Calculated properties

formula & space group & theory & result \\
\hline
MnFeO₃ & C2/m & r²SCAN+U & largest local moment 3.63 μ_B; magnetization 0.00 T; E(lowest non-FM order) − E(FM) -194 meV per magnetic atom \\
SrSnC & Ama2 & r²SCAN & volume 25.3 Å³ per atom \\
LaSnTaO₆ & P2₁/c & r²SCAN & calculated direct gap E_g^dir 4.45 eV \\
olivine MgFeSiO₄ & - & r²SCAN+U & volume 10.7 Å³ per atom \\